{"formula": "W2Mo2N3", "sg": "R3m", "xc": "PBEsol", "enthalpy of formation [eV/atom]": -0.39}